Calculated properties

HSE06 run on TaTiC (Cm), on the lattice of TaVC finished: calculated electronic band gap = 0.00 eV